[r2SCAN with a full core hole] InGaZnO₄ in a low-density amorphous state at 5.53 g/cm³, O atom (of a hydroxyl; neighbours In at 2.09 Å (which has 5 O), In at 2.18 Å (5 O); H at 0.968 Å; 0.97 Å from the defect) at interstitial H (charge +1; as a hydroxyl; nearest metals In at 2.5 Å, In at 2.6 Å, Ga at 2.9 Å, In at 3.2 Å and In at 3.5 Å), 1 eV broadening, energies calibrated against the measured ZnO peak (remark: such values missed their lab check; a learned potential made the glass): onset of the O K-edge absorption (where the cross-section reaches 0.25 Mb) = 533.12 eV, centroid of the O K-edge absorption (over 528 to 548 eV) = 539.17 eV, peak energy of the O K-edge absorption (1st of 3 peaks) = 535.6 eV, peak energy of the O K-edge absorption (2nd of 3 peaks) = 538.7 eV, peak energy of the O K-edge absorption (3rd of 3 peaks) = 541.9 eV
[LAK with a full core hole on r2SCAN geometries] amorphous In-Ga oxide (In:Ga = 3:1), O atom (neighbours Ga at 1.94 Å (which has 5 O), In at 2.05 Å (6 O), In at 2.09 Å (6 O)), defect-free, quenched sample 7, 1 eV broadening, energy scale calibrated to ZnO's measured peak (remark: such values missed their lab check; a learned potential made the glass): onset of the O K-edge absorption (where the cross-section reaches 0.25 Mb) = 531.53 eV, centroid of the O K-edge absorption (over 528 to 548 eV) = 538.56 eV, peak energy of the O K-edge absorption (1st of 3 peaks) = 533.6 eV, peak energy of the O K-edge absorption (2nd of 3 peaks) = 537.7 eV, peak energy of the O K-edge absorption (3rd of 3 peaks) = 540.9 eV
[r2SCAN with a full core hole] amorphous gallium-zinc oxide (1:1 Ga:Zn), O atom (neighbours Ga at 1.84 Å (which has 4 O), Ga at 1.84 Å (4 O), Zn at 2.01 Å (4 O)), no defects, quench #8, broadening = 1 eV, energy calibrated to expt. ZnO peak (remark: such values missed their lab check; a learned potential made the glass): onset of the O K-edge absorption (where the cross-section reaches 0.25 Mb) = 532.70 eV, centroid of the O K-edge absorption (over 528 to 548 eV) = 538.63 eV, peak energy of the O K-edge absorption (1st of 3 peaks) = 535.0 eV, peak energy of the O K-edge absorption (2nd of 3 peaks) = 537.0 eV, peak energy of the O K-edge absorption (3rd of 3 peaks) = 545.1 eV
[r2SCAN with half a core hole] amorphous 1:3:2 indium-gallium-zinc oxide, O atom (of a hydroxyl; neighbours Zn at 2.08 Å (which has 4 O), Zn at 2.08 Å (4 O), In at 2.17 Å (6 O); H at 0.987 Å; 0.99 Å from the defect) at interstitial H (charge +1; as a hydroxyl; nearest metals Zn at 2.5 Å, Zn at 2.5 Å, In at 2.6 Å, In at 2.7 Å and In at 2.8 Å), 1 eV broadening, energies calibrated against the measured ZnO peak (remark: such values missed their lab check; a learned potential made the glass): onset of the O K-edge absorption (where the cross-section reaches 0.25 Mb) = 533.92 eV, centroid of the O K-edge absorption (over 528 to 548 eV) = 539.88 eV, peak energy of the O K-edge absorption (1st of 2 peaks) = 536.6 eV, peak energy of the O K-edge absorption (2nd of 2 peaks) = 539.0 eV
[LAK with a full core hole on r2SCAN geometries] amorphous 3:2:1 indium-gallium-zinc oxide, O atom (neighbours Ga at 1.85 Å (which has 4 O), In at 2.12 Å (5 O), In at 2.25 Å (6 O)), no defects, quench #8, broadening = 1 eV, energy calibrated to expt. ZnO peak (remark: such values missed their lab check; a learned potential made the glass): onset of the O K-edge absorption (where the cross-section reaches 0.25 Mb) = 531.69 eV, centroid of the O K-edge absorption (over 528 to 548 eV) = 538.04 eV, peak energy of the O K-edge absorption (1st of 4 peaks) = 533.9 eV, peak energy of the O K-edge absorption (2nd of 4 peaks) = 536.1 eV, peak energy of the O K-edge absorption (3rd of 4 peaks) = 538.6 eV, peak energy of the O K-edge absorption (4th of 4 peaks) = 544.7 eV
[r2SCAN with a full core hole] amorphous 2:1:2 indium-gallium-zinc oxide, O atom (neighbours Zn at 1.92 Å (which has 4 O), Zn at 1.95 Å (4 O), Zn at 1.96 Å (4 O), In at 2.13 Å (5 O)), no defects, quench #5, broadening = 1 eV, energy calibrated to expt. ZnO peak (remark: such values missed their lab check; a learned potential made the glass): onset of the O K-edge absorption (where the cross-section reaches 0.25 Mb) = 532.27 eV, centroid of the O K-edge absorption (over 528 to 548 eV) = 539.01 eV, peak energy of the O K-edge absorption (1st of 4 peaks) = 534.1 eV, peak energy of the O K-edge absorption (2nd of 4 peaks) = 537.1 eV, peak energy of the O K-edge absorption (3rd of 4 peaks) = 539.2 eV, peak energy of the O K-edge absorption (4th of 4 peaks) = 544.1 eV
[r2SCAN with half a core hole] amorphous In-Zn oxide (In:Zn = 1:1), O atom (neighbours Zn at 2.06 Å (which has 4 O), Zn at 2.17 Å (5 O), In at 2.22 Å (6 O), In at 2.29 Å (6 O), In at 2.29 Å (6 O)), defect-free, quenched sample 6, 1 eV broadening, energy scale calibrated to ZnO's measured peak (remark: such values missed their lab check; a learned potential made the glass): onset of the O K-edge absorption (where the cross-section reaches 0.25 Mb) = 531.99 eV, centroid of the O K-edge absorption (over 528 to 548 eV) = 538.33 eV, peak energy of the O K-edge absorption (1st of 3 peaks) = 534.1 eV, peak energy of the O K-edge absorption (2nd of 3 peaks) = 536.6 eV, peak energy of the O K-edge absorption (3rd of 3 peaks) = 539.3 eV
[r2SCAN with half a core hole] amorphous In-Zn oxide (In:Zn = 1:5), O atom (of a hydroxyl; neighbours Zn at 2.00 Å (which has 5 O), Zn at 2.00 Å (4 O), Zn at 2.02 Å (4 O); H at 1.022 Å; 1.02 Å from the defect) at interstitial H (charge +1; as a hydroxyl; nearest metals Zn at 2.4 Å, Zn at 2.4 Å, Zn at 2.4 Å, Zn at 2.5 Å and Zn at 2.5 Å), 1 eV broadening, energy scale calibrated to ZnO's measured peak (remark: such values missed their lab check; a learned potential made the glass): onset of the O K-edge absorption (where the cross-section reaches 0.25 Mb) = 533.67 eV, centroid of the O K-edge absorption (over 528 to 548 eV) = 540.44 eV, peak energy of the O K-edge absorption (1st of 2 peaks) = 538.2 eV, peak energy of the O K-edge absorption (2nd of 2 peaks) = 541.3 eV
[LAK with a full core hole on r2SCAN geometries] amorphous 3:1:1 indium-gallium-zinc oxide, mean spectrum of 8 random O atoms, no defects, quench #8, broadening = 1 eV, energy calibrated to expt. ZnO peak (remark: such values missed their lab check; a learned potential made the glass): onset of the O K-edge absorption (where the cross-section reaches 0.25 Mb) = 531.63 eV, centroid of the O K-edge absorption (over 528 to 548 eV) = 538.37 eV, peak energy of the O K-edge absorption (the only peak) = 534.0 eV
[r2SCAN with a full core hole] amorphous gallium-zinc oxide (2:1 Ga:Zn), O atom (neighbours Ga at 1.81 Å (which has 4 O), Ga at 1.84 Å (5 O), Zn at 2.06 Å (4 O); 3.53 Å from the defect) at an O vacancy (charge 0; the missing O was bonded to 2 Ga and 1 Zn; nearest metals Ga at 1.4 Å, Ga at 1.6 Å, Zn at 2.4 Å, Ga at 3.1 Å and Ga at 3.3 Å), 1 eV broadening, energies calibrated against the measured ZnO peak (remark: such values missed their lab check; a learned potential made the glass): onset of the O K-edge absorption (where the cross-section reaches 0.25 Mb) = 532.31 eV, centroid of the O K-edge absorption (over 528 to 548 eV) = 538.88 eV, peak energy of the O K-edge absorption (1st of 4 peaks) = 535.5 eV, peak energy of the O K-edge absorption (2nd of 4 peaks) = 539.8 eV, peak energy of the O K-edge absorption (3rd of 4 peaks) = 543.3 eV, peak energy of the O K-edge absorption (4th of 4 peaks) = 547.3 eV
[r2SCAN with a full core hole] amorphous 2:3:1 indium-gallium-zinc oxide, O atom (neighbours Ga at 1.84 Å (which has 4 O), Zn at 2.02 Å (4 O), In at 2.04 Å (5 O)), no defects, quench #1, broadening = 1 eV, energy calibrated to expt. ZnO peak (remark: such values missed their lab check; a learned potential made the glass): onset of the O K-edge absorption (where the cross-section reaches 0.25 Mb) = 531.70 eV, centroid of the O K-edge absorption (over 528 to 548 eV) = 539.01 eV, peak energy of the O K-edge absorption (1st of 3 peaks) = 533.5 eV, peak energy of the O K-edge absorption (2nd of 3 peaks) = 540.1 eV, peak energy of the O K-edge absorption (3rd of 3 peaks) = 544.2 eV
[LAK with a full core hole on r2SCAN geometries] amorphous indium-zinc oxide (5:1 In:Zn), O atom (neighbours Zn at 2.01 Å (which has 3 O), In at 2.05 Å (6 O), Zn at 2.09 Å (4 O), In at 2.18 Å (6 O); 2.76 Å from the defect) at an O vacancy (charge 0; the missing O was bonded to 1 In and 2 Zn; nearest metals Zn at 1.6 Å, Zn at 1.6 Å, In at 1.8 Å, In at 3.1 Å and In at 3.6 Å), 1 eV broadening, energies calibrated against the measured ZnO peak (remark: such values missed their lab check; a learned potential made the glass): onset of the O K-edge absorption (where the cross-section reaches 0.25 Mb) = 531.64 eV, centroid of the O K-edge absorption (over 528 to 548 eV) = 538.45 eV, peak energy of the O K-edge absorption (1st of 2 peaks) = 533.2 eV, peak energy of the O K-edge absorption (2nd of 2 peaks) = 538.1 eV
[r2SCAN with half a core hole] amorphous 3:1:2 indium-gallium-zinc oxide, O atom (of a hydroxyl; neighbours Zn at 1.92 Å (which has 4 O), Zn at 2.03 Å (5 O), Zn at 2.15 Å (4 O); H at 0.973 Å; 0.97 Å from the defect) at interstitial H (charge +1; as a hydroxyl; nearest metals Zn at 2.4 Å, Zn at 2.5 Å, Zn at 2.7 Å, Zn at 2.8 Å and Ga at 3.1 Å), 1 eV broadening, energies calibrated against the measured ZnO peak (remark: such values missed their lab check; a learned potential made the glass): onset of the O K-edge absorption (where the cross-section reaches 0.25 Mb) = 534.56 eV, centroid of the O K-edge absorption (over 528 to 548 eV) = 540.14 eV, peak energy of the O K-edge absorption (1st of 2 peaks) = 538.1 eV, peak energy of the O K-edge absorption (2nd of 2 peaks) = 542.2 eV
[LAK with a full core hole on r2SCAN geometries] amorphous 5:1:3 indium-gallium-zinc oxide, O atom (neighbours Ga at 1.82 Å (which has 4 O), Zn at 1.94 Å (4 O), Zn at 2.10 Å (5 O)), no defects, quench #5, broadening = 1 eV, energy calibrated to expt. ZnO peak (remark: such values missed their lab check; a learned potential made the glass): onset of the O K-edge absorption (where the cross-section reaches 0.25 Mb) = 531.63 eV, centroid of the O K-edge absorption (over 528 to 548 eV) = 538.24 eV, peak energy of the O K-edge absorption (1st of 2 peaks) = 535.0 eV, peak energy of the O K-edge absorption (2nd of 2 peaks) = 537.4 eV
[r2SCAN with half a core hole] amorphous indium-gallium oxide (1:5 In:Ga), O atom (neighbours Ga at 1.87 Å (which has 4 O), Ga at 1.89 Å (5 O), Ga at 1.99 Å (5 O)), no defects, quench #5, broadening = 1 eV, energy calibrated to expt. ZnO peak (remark: such values missed their lab check; a learned potential made the glass): onset of the O K-edge absorption (where the cross-section reaches 0.25 Mb) = 532.75 eV, centroid of the O K-edge absorption (over 528 to 548 eV) = 539.53 eV, peak energy of the O K-edge absorption (1st of 3 peaks) = 534.7 eV, peak energy of the O K-edge absorption (2nd of 3 peaks) = 539.6 eV, peak energy of the O K-edge absorption (3rd of 3 peaks) = 546.1 eV
[LAK with a full core hole on r2SCAN geometries] amorphous indium-zinc oxide (1:2 In:Zn), O atom (of a hydroxyl; neighbours In at 2.17 Å (which has 5 O), In at 2.33 Å (6 O), In at 2.34 Å (5 O); H at 0.970 Å; 0.97 Å from the defect) at interstitial H (charge +1; as a hydroxyl; nearest metals In at 2.5 Å, In at 2.5 Å, In at 2.6 Å, In at 2.7 Å and In at 3.5 Å), 1 eV broadening, energies calibrated against the measured ZnO peak (remark: such values missed their lab check; a learned potential made the glass; includes a lasting rearrangement of the glass): onset of the O K-edge absorption (where the cross-section reaches 0.25 Mb) = 533.27 eV, centroid of the O K-edge absorption (over 528 to 548 eV) = 539.08 eV, peak energy of the O K-edge absorption (1st of 2 peaks) = 535.6 eV, peak energy of the O K-edge absorption (2nd of 2 peaks) = 540.5 eV
[r2SCAN with half a core hole] amorphous 1:2:1 indium-gallium-zinc oxide, O atom (neighbours Ga at 1.81 Å (which has 4 O), Zn at 1.87 Å (3 O), In at 2.08 Å (5 O); 2.71 Å from the defect) at an O vacancy (charge 0; the missing O was bonded to 1 In, 1 Ga and 1 Zn; nearest metals Ga at 1.7 Å, In at 1.8 Å, Zn at 1.9 Å, Ga at 3.7 Å and In at 4.0 Å), 1 eV broadening, energies calibrated against the measured ZnO peak (remark: such values missed their lab check; a learned potential made the glass): onset of the O K-edge absorption (where the cross-section reaches 0.25 Mb) = 532.02 eV, centroid of the O K-edge absorption (over 528 to 548 eV) = 539.19 eV, peak energy of the O K-edge absorption (1st of 4 peaks) = 533.5 eV, peak energy of the O K-edge absorption (2nd of 4 peaks) = 536.4 eV, peak energy of the O K-edge absorption (3rd of 4 peaks) = 540.3 eV, peak energy of the O K-edge absorption (4th of 4 peaks) = 543.7 eV
[r2SCAN with a full core hole] amorphous indium-gallium oxide (1:2 In:Ga), O atom (neighbours Ga at 1.82 Å (which has 4 O), Ga at 1.91 Å (5 O), In at 2.12 Å (6 O)), no defects, quench #6, broadening = 1 eV, energy calibrated to expt. ZnO peak (remark: such values missed their lab check; a learned potential made the glass): onset of the O K-edge absorption (where the cross-section reaches 0.25 Mb) = 532.15 eV, centroid of the O K-edge absorption (over 528 to 548 eV) = 539.10 eV, peak energy of the O K-edge absorption (1st of 3 peaks) = 534.4 eV, peak energy of the O K-edge absorption (2nd of 3 peaks) = 538.5 eV, peak energy of the O K-edge absorption (3rd of 3 peaks) = 544.8 eV
[r2SCAN with half a core hole] amorphous 5:1:6 indium-gallium-zinc oxide, O atom (neighbours Ga at 2.07 Å (which has 4 O), In at 2.16 Å (4 O), In at 2.18 Å (5 O), Zn at 2.18 Å (5 O); 2.15 Å from the defect) at an O vacancy (charge 0; the missing O was bonded to 2 In and 1 Ga; nearest metals In at 1.6 Å, Ga at 1.7 Å, In at 2.4 Å, Zn at 3.3 Å and In at 3.6 Å), 1 eV broadening, energies calibrated against the measured ZnO peak (remark: such values missed their lab check; a learned potential made the glass; it may ionize in a larger cell): onset of the O K-edge absorption (where the cross-section reaches 0.25 Mb) = 530.79 eV, centroid of the O K-edge absorption (over 528 to 548 eV) = 538.10 eV, peak energy of the O K-edge absorption (1st of 5 peaks) = 532.6 eV, peak energy of the O K-edge absorption (2nd of 5 peaks) = 534.5 eV, peak energy of the O K-edge absorption (3rd of 5 peaks) = 537.2 eV, peak energy of the O K-edge absorption (4th of 5 peaks) = 541.1 eV
[LAK with a full core hole on r2SCAN geometries] amorphous In-Ga-Zn oxide (In:Ga:Zn = 2:1:3), O atom (of a hydroxyl; neighbours Zn at 2.02 Å (which has 5 O), In at 2.17 Å (6 O), Zn at 2.18 Å (5 O); H at 0.981 Å; 0.98 Å from the defect) at interstitial H (charge +1; as a hydroxyl; nearest metals Zn at 2.4 Å, Ga at 2.4 Å, In at 2.4 Å, Zn at 2.6 Å and In at 2.7 Å), 1 eV broadening, energy scale calibrated to ZnO's measured peak (remark: such values missed their lab check; a learned potential made the glass; includes a lasting rearrangement of the glass): onset of the O K-edge absorption (where the cross-section reaches 0.25 Mb) = 533.78 eV, centroid of the O K-edge absorption (over 528 to 548 eV) = 539.50 eV, peak energy of the O K-edge absorption (the only peak) = 537.7 eV
[r2SCAN with a full core hole] amorphous indium-zinc oxide (2:1 In:Zn), O atom (neighbours In at 2.06 Å (which has 5 O), In at 2.09 Å (5 O), In at 2.13 Å (5 O)), no defects, quench #8, broadening = 1 eV, energy calibrated to expt. ZnO peak (remark: such values missed their lab check; a learned potential made the glass): onset of the O K-edge absorption (where the cross-section reaches 0.25 Mb) = 531.50 eV, centroid of the O K-edge absorption (over 528 to 548 eV) = 538.02 eV, peak energy of the O K-edge absorption (1st of 3 peaks) = 532.8 eV, peak energy of the O K-edge absorption (2nd of 3 peaks) = 535.1 eV, peak energy of the O K-edge absorption (3rd of 3 peaks) = 536.7 eV
[r2SCAN with half a core hole] amorphous gallium-zinc oxide (1:5 Ga:Zn), O atom (neighbours Ga at 1.95 Å (which has 4 O), Zn at 1.95 Å (4 O), Zn at 1.96 Å (4 O), Zn at 2.02 Å (4 O)), no defects, quench #3, broadening = 1 eV, energy calibrated to expt. ZnO peak (remark: such values missed their lab check; a learned potential made the glass): onset of the O K-edge absorption (where the cross-section reaches 0.25 Mb) = 532.44 eV, centroid of the O K-edge absorption (over 528 to 548 eV) = 539.12 eV, peak energy of the O K-edge absorption (1st of 2 peaks) = 535.4 eV, peak energy of the O K-edge absorption (2nd of 2 peaks) = 538.1 eV
[r2SCAN with half a core hole] amorphous indium-zinc oxide (1:3 In:Zn), O atom (neighbours Zn at 1.97 Å (which has 4 O), Zn at 2.02 Å (4 O), Zn at 2.04 Å (4 O), In at 2.22 Å (6 O)), no defects, quench #5, broadening = 1 eV, energy calibrated to expt. ZnO peak (remark: such values missed their lab check; a learned potential made the glass): onset of the O K-edge absorption (where the cross-section reaches 0.25 Mb) = 531.85 eV, centroid of the O K-edge absorption (over 528 to 548 eV) = 538.35 eV, peak energy of the O K-edge absorption (1st of 2 peaks) = 536.4 eV, peak energy of the O K-edge absorption (2nd of 2 peaks) = 544.9 eV
[r2SCAN with half a core hole] amorphous indium-gallium oxide (1:1 In:Ga), O atom (neighbours Ga at 1.87 Å (which has 5 O), Ga at 1.91 Å (5 O), In at 2.25 Å (6 O)), no defects, quench #6, broadening = 1 eV, energy calibrated to expt. ZnO peak (remark: such values missed their lab check; a learned potential made the glass): onset of the O K-edge absorption (where the cross-section reaches 0.25 Mb) = 531.78 eV, centroid of the O K-edge absorption (over 528 to 548 eV) = 539.21 eV, peak energy of the O K-edge absorption (1st of 3 peaks) = 534.5 eV, peak energy of the O K-edge absorption (2nd of 3 peaks) = 538.0 eV, peak energy of the O K-edge absorption (3rd of 3 peaks) = 539.9 eV
[LAK with a full core hole on r2SCAN geometries] amorphous Ga-Zn oxide (Ga:Zn = 5:1), O atom (neighbours Ga at 1.79 Å (which has 4 O), Ga at 1.93 Å (5 O), Zn at 2.00 Å (4 O)), defect-free, quenched sample 8, 1 eV broadening, energy scale calibrated to ZnO's measured peak (remark: such values missed their lab check; a learned potential made the glass): onset of the O K-edge absorption (where the cross-section reaches 0.25 Mb) = 532.20 eV, centroid of the O K-edge absorption (over 528 to 548 eV) = 538.45 eV, peak energy of the O K-edge absorption (1st of 4 peaks) = 534.5 eV, peak energy of the O K-edge absorption (2nd of 4 peaks) = 536.4 eV, peak energy of the O K-edge absorption (3rd of 4 peaks) = 539.3 eV, peak energy of the O K-edge absorption (4th of 4 peaks) = 541.2 eV
[r2SCAN with half a core hole] amorphous 1:4:1 indium-gallium-zinc oxide, O atom (neighbours Ga at 1.86 Å (which has 4 O), Ga at 1.88 Å (4 O), Ga at 1.92 Å (4 O)), no defects, quench #2, broadening = 1 eV, energy calibrated to expt. ZnO peak (remark: such values missed their lab check; a learned potential made the glass): onset of the O K-edge absorption (where the cross-section reaches 0.25 Mb) = 533.22 eV, centroid of the O K-edge absorption (over 528 to 548 eV) = 539.40 eV, peak energy of the O K-edge absorption (1st of 3 peaks) = 535.4 eV, peak energy of the O K-edge absorption (2nd of 3 peaks) = 538.4 eV, peak energy of the O K-edge absorption (3rd of 3 peaks) = 541.8 eV